Calculations on an ordered monolayer of the phosphonic acid C6H6F9O3P (R-PO(OH)2 → RPO3H* + ½ H2, R = 1H,1H,2H,2H-perfluorohexyl) on bare RuAl(110) (2.66 molecules per nm², 1 per cell) with optB88-vdW on rev-vdW-DF2 geometries (remark: not checked against measurements; r2SCAN+rVV10's magnetism here may be an artefact) yield an average reaction energy per adsorbate (uncoated surface and gas as reference, negative = favourable) of -2.63 eV.

With LAK on r2SCAN geometries, we obtain for the nearest metal to an H on metal at an O vacancy holding one H (charge -1; with two electrons trapped on metals) in amorphous mixed oxide of indium, gallium and zinc in the atomic proportions 2:1:3 (remark: such values missed their lab check, which had only other elements; a learned potential made the glass; most sites may ionize in a larger cell; some sites aren't minima in HSE06; some sites include a lasting rearrangement of the glass; most sites are probably less stable than at charge +1) an average magnitude of C_Q = e²qQ/h for ¹¹⁵In over 8 sites where the species is In of 243 MHz, a magnitude of the ¹¹⁵In NQCC C_Q, lowest of 8 In-occupied sites of 147 MHz, a max abs(C_Q) for ¹¹⁵In over 8 sites where that atom is In of 335 MHz, a ¹¹⁵In C_Q magnitude std. dev. (1σ, 8 In sites) of 81 MHz, a mean abs(C_Q) of ¹¹⁵In over 3 sites coordinated by 4 O and 1 H of 247 MHz and a mean abs(C_Q) of ¹¹⁵In over 5 sites coordinated by 5 O and 1 H of 240 MHz.

With HSE06 on r2SCAN+rVV10 geometries, we obtain for wurtzite ZnO co-doped with Li (4.17% of cation sites) and Sc (4.17% of cation sites) (unstressed, one Zn44Li2Sc2O48 SQS, uniform polarity inversion across the flat-layer hexagonal state) (remark: not checked against measurements) a ferroelectric switching energy barrier of 101.9 meV per formula unit.

Calculations on an adsorbed Rh monomer on ML 1T-ZrS2 with rev-vdW-DF2 (remark: the same calculation in r2SCAN+rVV10 missed its lab check on barriers) yield a hopping diffusion barrier E_hop along the lowest-barrier direction of 0.949 eV.

With r2SCAN meta-GGA, we obtain for GaN (P63mc) at a doping level of 2.7×10²¹ cm⁻³ (6.25% substitution of N by Sb) (periodically doped with neutral impurities, r2SCAN cell parameters from before doping) (remark: not checked against measurements) a mean linear eigenstrain of the cell of 2.348 %, a fractional change in the c lattice constant if the supercell were relaxed of 2.606 %, a strain normal to the c axis if the cell were allowed to relax of 2.219 %, a ratio of linear lattice strain to dopant concentration, ε/N of 8.55 Å³ and a theoretical lattice-strain component of ΔEg upon doping of -0.485 eV.

With HSE06-D3(BJ)//r2SCAN+rVV10, we obtain for a neutral Ga atom on Si's site in clean Si(001)-2×1, strained by +1.5% in its plane (2.44 nm² cell) (remark: r2SCAN+rVV10 missed its lab check; a bare dimer is flat rather than buckled in some state; its electronic state is in doubt; may include the trapping of the dopant's carrier; on this stretched face a flat dimer may be lower) a segregation energy to the 6th atomic layer from the 9th (negative = energetically favored) of -0.21 eV.

With r2SCAN+rVV10, we obtain for Cl on S's site beside Cl on S's site in the same plane in free-standing monolayer 2H-MoS2 a stable charge state at midgap Fermi level of 1 e.

With optB88-vdW on rev-vdW-DF2 geometries, we obtain for an ordered monolayer of the phosphonic acid C12H27O3P (R-PO(OH)2 → RPO3* + H2, R = dodecyl) on Ir(111) (clean surface) (areal density 3.93 nm⁻², 1-molecule supercell) (remark: not checked against measurements; noisy by about 0.05 eV) a substrate workfunction (WF) before SAM deposition of 5.77 eV.

Calculations on a Zn atom (bonded to 4 O; 2.12 Å from the defect) at an O vacancy (charge +2; the missing O was bonded to 4 Zn; nearest metals Zn at 1.9 Å, Zn at 1.9 Å, Zn at 2.1 Å, Zn at 2.3 Å and Zn at 3.4 Å) in In-Zn-O in the amorphous phase (In:Zn at. ratio 1:5) with LAK on r2SCAN geometries (remark: such values missed their lab check; a learned potential made the glass; includes a lasting rearrangement of the glass) yield a ⁶⁷Zn C_Q of -17.1 MHz.

With HSE06 hybrid DFT, we obtain for a missing Si atom near the interface of pseudomorphic Si on Si0.75Ge0.25(001) (2.0 Å into Si from interface 1, 4-fold Si-coordinated site) (remark: one site in one model) a total spin magnetization in charge state -1 of 1 μB, a closest Si–Si distance across the vacancy at charge -1 of 2.75 Å and a max. Hirshfeld spin per atom (Si, q = -1) of 0.27 μB.

With B3LYP-D4/C-PCM, we obtain for the first intermediate in the aqueous cleavage of the Si-N bond of Si(OH)3-NHSi(NH2)3 (a cluster model of silicon nitride) by F⁻ (3 further explicit waters, etchant at 1 mol/L, associative path; at this point: adduct) a silicon–nitrogen separation along the bond to the leaving group of 1.747 Å, a silicon–fluorine distance in the new bond of 1.858 Å and an entering group–reaction centre–leaving group bond angle of 86 °.

With r2SCAN with semicore states, we obtain for an O atom (bonded to 4 In at 2.05 to 2.35 Å) in In-Zn-O in the amorphous phase (In:Zn at. ratio 1:1) (defect-free quenched configuration #6) (remark: such values missed their lab check; a learned potential made the glass) a ¹⁷O C_Q of 1.98 MHz.

Calculations on the N_i–P_Si pair in 4H-SiC (P63mc) (energetically preferred configuration in each charge state) with HSE06 hybrid DFT (remark: the pair may not be bound; not checked against measurements) yield an ε(2+/+) − Ev of 0.13 eV, a pressure derivative of the (+2/+1) level position above the valence-band maximum of 3 meV/GPa and a pressure coefficient of EC − ε(+2/+1) of -1 meV/GPa.

Calculations on the bcc W Σ13(431)[-111] symmetric tilt GB with Si solute (taking the place of tungsten atoms, 0.98 solute atoms per square nanometre) with LAK + Landauer transport (remark: the same calculation in r2SCAN missed its lab check on pure metals' clean boundaries; the functionals differ widely on the added resistance; may not be converged) yield a solute contribution to the specific grain boundary resistance of -0.070 fΩ m², a specific resistance (resistance × area) of 1.82 fΩ m², a mean electron reflectance of 56.7 % and an areal Landauer conductance of 0.3111 ×10¹⁵ S/m².

Calculations on gaseous V(NCO)4⁺ (singlet, cation of: tetrakis(isocyanato)vanadium) with ωB97X-D3(BJ) yield a distance between the central V atom and a coordinating N atom of 1.749 Å, a smallest ∠(N–V–N) of 109 ° and a widest N–V–N angle of 110 °.

Calculations on a polar Pca2_1 HfO2(001) slab between the (110) faces of two molybdenum electrodes shorted together (8 cation planes thick, bcc Mo strained to fit the film, abrupt single-domain model, polarization counted from cubic fluorite, with 1/2 O removed and 1/2 N added for each outermost cation at its top interface, polarized away from the top interface, at the interface that the polarization points toward) with r2SCAN+rVV10 (remark: not checked against measurements) yield an areal density of O(film)–Mo(electrode) contacts of 8.9 per nm², a shortest O(film)–Mo(electrode) distance of 2.06 Å, a mean contact distance between the film's oxygen and the electrode's molybdenum atoms of 2.13 Å, an areal density of Hf(film)–Mo(electrode) contacts of 28.0 per nm², a shortest Hf(film)–Mo(electrode) distance of 2.82 Å and a mean contact distance between the film's hafnium and the electrode's molybdenum atoms of 3.23 Å.

Calculations on InN (P63mc) at a doping level of 2.0×10²¹ cm⁻³ (6.25% substitution of In by Si) (regularly spaced neutral dopants, constrained to the pristine r2SCAN cell, no SO coupling) with LAK on r2SCAN geometries (remark: the same calculation in HSE06 missed its lab check) yield a rigid-band blue shift of the absorption edge of the undoped host at the same electron density of 2.276 eV, an optical effective mass for the same electron doping modeled by a rigid Fermi-level shift in the undoped host of 0.556 m_0 and an unscreened plasma energy Ep for an equal density of conduction electrons in the frozen band structure of the undoped crystal of 2.23 eV.

With PBEsol on HSE06 geometries, we obtain for the H_i–Zn_Al pair in alpha-Al2O3 (R-3c) (charge +2, spin 1, about C1 symmetry, nucleus: Al with 6 O at 1.82 to 2.00 Å, 3.25 Å from the atom with the most spin) a ²⁷Al quadrupolar coupling constant of -2.47 MHz and an atomic spin population (Voronoi partitioning) of -0.005 electrons.

Calculations on the gas-phase dissociative electron attachment e⁻ + P(NH2)(NHtBu)2 → P(NHtBu)2⁻ + NH2 with r2SCAN-D4//ωB97X-D3(BJ) (remark: not checked against measurements) yield a reaction threshold energy from thermochemistry at 0 K of 2.62 eV.

Calculations on the Ga_In–C_O pair in bixbyite In2O3 (Ia-3) (charge +2, C1 symmetry, local vibrational mode: the 3rd highest of 3 found about its light atoms, mainly a stretch of Ga-C) with HSE06 at r2SCAN's lattice (remark: its lab check passed, but had no case like this) yield a harmonic frequency of 813 cm⁻¹.

Calculations on gaseous BH(NMe2)2 (name: bis(dimethylamino)borane) with binary-encounter-Bethe (BEB) theory on G0W0 levels//ωB97X-D3(BJ) (remark: not checked against measurements) yield a peak position of the electron-impact ionization cross section of 74 eV.

Calculations on Nb on Si's site in beta-Si3N4 (P63/m) with r2SCAN meta-GGA yield a shortest Nb–N separation, defect charge -3 of 1.78 Å and a Δr(Nb) from the lattice site, q = -3 of 0.84 Å.

With r2SCAN meta-GGA, we obtain for Co at the coincidence interface of Ir(111) with β-Si3N4(0001) (substituting on the most open Ir site, one solute atom per 1.60 nm², matched at 25:3 surface cells, rotated by 30°, Si3N4 strained by 3.2% and 3.2%) (remark: not checked against measurements; an idealized interface, with no sites tried inside the Si3N4) an energy of the segregated solute minus that of the solute on a substitutional site in bulk Ir of -0.37 eV.

Calculations on the Sn_Ga–N_O pair in monoclinic Ga2O3 (charge +1, spin 1/2, on the Ga site with 6 O at a mean 2.00 Å and the O site with 3 Ga at a mean 1.87 Å, about Cs symmetry, nucleus: N with 2 Ga at 1.89 Å and 1 Sn at 2.05 Å, part of the defect and with the most spin) with PBEsol on HSE06 geometries yield an isotropic hyperfine parameter A_iso of ¹⁴N of 25.3 MHz, an axial part b of the ¹⁴N hyperfine interaction (A∥ = a_iso + 2b) of 36.5 MHz, a CQ(¹⁴N) of 3.27 MHz and an atomic spin population (Voronoi partitioning) of 0.777 electrons.

Calculations on polar orthorhombic (Pca21) HfO2 with Y on 6.25% of the cation sites and compensating vacancies on 1.56% of the O sites (clamped to the polar phase's (111) plane at -1% biaxial strain, in its own lowest orientation, one quasi-random Hf30Y2O63 cell) with HSE06 on r2SCAN+rVV10 geometries (remark: not checked against measurements) yield an energy of the highest filled state with respect to the polar Pca2_1 film's, with the anions as the alignment reference of 0.00 eV and a conduction band edge relative to that of the polar Pca21 film, with levels aligned at the anions of 0.00 eV.

Calculations on a Fe_i center in cubic AlSb (aluminum antimonide) (F-43m) (q = +1, spin state 2S = 3) with r2SCAN + T-matrix (remark: not checked against measurements; the defect's scattering is probably a little low; a charged defect's resonance can depend on the cell's size; leaves out scattering by the defect's spin or reorientation) yield a lowest resonant phonon-scattering frequency, sharp or broad, from the scattering phase shifts of 2.6 THz.

Calculations on Zr replacing Zn at the 180° (21-30) DW in wurtzite-phase ZnO (IDB* inversion domain boundary, kinks every 2½ unit cells, wall step by motion of these kinks, defect charge +2, 1 defect per 89 Å² of wall) with LDA on r2SCAN+rVV10 geometries (remark: not checked against measurements; uncorrected for its images' field, which can attract the wall) yield a defect–wall interaction energy, with attraction counted as positive of 0.282 eV and a magnitude of ΔE between the domains on either side of the wall of 0.000 eV.

Calculations on V at the Σ19 (116)[1-10] symmetric tilt grain boundary in bcc Mo (one solute atom per 0.61 nm²) with r2SCAN meta-GGA (remark: this method missed its lab check) yield a segregation energy at the preferred site with respect to the substitutional position in bulk Mo (negative = exothermic) of -0.30 eV.

With HSE06 on r2SCAN geometries, we obtain for an In atom (bonded to 6 O; 2.63 Å from the defect) at interstitial H (charge -1; as a hydroxyl; nearest metals In at 2.6 Å, In at 2.6 Å, In at 2.7 Å, In at 2.8 Å and In at 3.1 Å) in amorphous mixed oxide of indium, gallium and zinc in the atomic proportions 10:1:1 (remark: such values missed their lab check, which had only other elements; a learned potential made the glass; it may ionize in a larger cell; metals trap two of the electrons, and in HSE06 such forms are almost never as stable as charge +1; the sign means little, as η is near 1) a ¹¹⁵In quadrupolar coupling constant C_Q of 126 MHz.

Calculations on a v_O center in alpha-SnO (total magnetic moment 1 μB for q = +1 and 0 μB for q = 0) with HSE06 hybrid DFT (remark: one charge is never the lowest (negative U); such values missed their lab check) yield an effective vibrational quantum ħΩ at charge +1 along the generalized coordinate Q between charge states +1 and 0 of 15 meV, a relaxation energy in charge state 0, from the equilibrium geometry of charge state +1 of 0.49 eV, a S (q = 0, from the q = +1 geometry) of 23 and an effective vibrational quantum ħΩ at charge 0 along the generalized coordinate Q between charge states +1 and 0 of 17 meV.

With HSE06 on r2SCAN geometries, we obtain for an O atom (bonded to 1 In and 3 Zn; 2.87 Å from the defect) at an O vacancy (charge +2; the missing O was bonded to 2 Ga and 1 Zn; nearest metals Ga at 2.0 Å, Zn at 2.5 Å, Zn at 3.1 Å, Ga at 3.2 Å and Zn at 3.4 Å) in amorphous mixed oxide of indium, gallium and zinc in the atomic proportions 1:3:6 (remark: such values missed their lab check; a learned potential made the glass; includes a lasting rearrangement of the glass) a ¹⁷O C_Q of -1.95 MHz.

Calculations on the reaction AlH(N(CH3)3)* → Al(N(CH3)3)* + H* on Al-terminated D023-ZrAl3(110) with harmonic transition-state theory on rev-vdW-DF2 (remark: this method missed its lab check on barriers) yield a log10 of the forward rate constant in s⁻¹ at 200 °C of 9.1, a log10 of the forward rate constant in s⁻¹ at 300 °C of 9.8, a log10 of the forward rate constant in s⁻¹ at 400 °C of 10.3 and a 300 °C reverse rate constant per site at unit coverages, log10(k/s⁻¹) of 9.8.